First-principles data

Within HSE06 + transition-state theory with a kT/h prefactor, a two-Si-backed N dangling-bond trap near Si₃N₄ on polar-face Al₀.₂₅Ga₀.₇₅N (2.7 Å into the amorphous Si3N4 from interface 1, the metal face, (0001), of Al0.25Ga0.75N against Si3N4, total charge 0, reaction: N• + H2 → N-H + H) (remark: one path at one site in one model; the dangling bond's spin starts on another atom; the released atom ends up bonded, not free; more than one step, with one saddle converged; not checked against measurements) is found to have a decadic logarithm of the forward rate constant in 1/s, corrected for zero-point energy, at 125 °C of 10.5, a decadic logarithm of the forward rate constant in 1/s, corrected for zero-point energy, at 400 °C of 11.7, a common logarithm of the zero-point-corrected back-reaction rate in s⁻¹ at 125 °C of -9.8 and a common logarithm of the zero-point-corrected back-reaction rate in s⁻¹ at 400 °C of -0.3.
Within transition-state theory on PBE0-D3(BJ), the gas-phase reaction Ir(MeCp)(CO)2 + NH3 → Ir(NH2)(CO)2 + MeCpH (remark: not checked against measurements; the saddle lies below the separated products; the barrier from the reactants' complex may be much higher) is found to have a log10(k′/s⁻¹), with k′ the pseudo-first-order rate constant at 100 Pa co-reactant and 200 °C of -9.9, a log10(k′/s⁻¹), with k′ the pseudo-first-order rate constant at 100 Pa co-reactant and 300 °C of -7.8 and a log10(k′/s⁻¹), with k′ the pseudo-first-order rate constant at 100 Pa co-reactant and 400 °C of -6.4.
An O atom (bonded to 2 In and 2 Zn; 2.47 Å from the defect) at an O vacancy (charge +2; the missing O was bonded to 1 In and 3 Zn; nearest metals Zn at 2.1 Å, In at 2.2 Å, Zn at 2.7 Å, Zn at 2.8 Å and Ga at 3.3 Å) in amorphous InGaZnO4 of low density (5.53 g/cm³) was studied in r²SCAN (remark: such values missed their lab check; a learned potential made the glass), where its electric quadrupole coupling constant C_Q of the O-17 nucleus equals 3.37 MHz and its asymmetry η_Q of the quadrupole coupling tensor equals 0.54.
Within r²SCAN+rVV10, a t-ZrO₂ (001) slab in vacuum (P42/nmc, 6 cation layers) (indexed on a 3.6 × 3.6 × 5.2 Å cell, with 2 × (O replaced by 2 F) on each face per 26 Å² cell) (remark: not checked against measurements; it may have no barrier to the lower form; only metastable) is found to have a mean d(M–F_2c) on the lower-E_vac face of 2.11 angstrom, a ⟨q_Bader⟩ of F bound to 2 cations at the lower-E_vac surface of -0.75 e, a mean d(M–O_2c) on the lower-E_vac face of 1.94 angstrom and a ⟨q_Bader⟩ of O bound to 2 cations at the lower-E_vac surface of -1.15 e.
Within r²SCAN+rVV10, a single Co atom adsorbed on Si(111) with a monolayer of F (one atop each top-layer Si atom) (remark: this method missed its lab check on barriers; the adatom is metastable, as it's lower once it enters or rearranges the surface; it may sink or react before it hops; it lies within the top layers, so is no ordinary adatom; may depend on the cell and k-mesh; an idealized termination) is found to have a hopping diffusion barrier E_hop along the lowest-barrier direction of 1.793 eV.
the gas-phase dissociative ionization e⁻ + SbPhCl2 → SbPhCl + Cl⁺ + 2 e⁻ was studied in B2GP-PLYP-D3(BJ)//ωB97X-D3(BJ) (remark: not checked against measurements), where its 0 K thermochemical limit for the reaction equals 16.27 eV.
cyclo[CH(O)CHCHCHCH]_ad + O_ad → cyclo[CCHCH(O)CHCH]_ad + OH_ad on the (321) surface of Mo was studied in rev-vdW-DF2, where its r(C···H) of the scissile bond in the transition structure equals 1.54 angstrom, its d_TS(H-O), forming bond equals 1.15 angstrom, its ν‡ (magnitude of the imaginary frequency, fixed slab) equals 973 cm⁻¹, its Bader charge on the adsorbate in the transition state (net) equals -2.38 e and its zero-point energy contribution to the forward activation barrier equals -0.12 eV.
Within r²SCAN-D4/SMD//B3LYP-D4, the cleavage of the Si–H bond in the SiH(GeH₃)₂–H cluster model of SiGe by OH⁻ in aqueous solution (3 further explicit waters, etchant at 1 mol/L, associative path) (remark: this method missed its lab check; in ωB97M-V/SMD it lies below a neighboring minimum, so is no barrier from that side) is found to have a Gibbs energy ΔG of transition state 3 (hydrogen transfer step) with respect to infinitely separated reactants at 25 °C of 43.9 kJ/mol.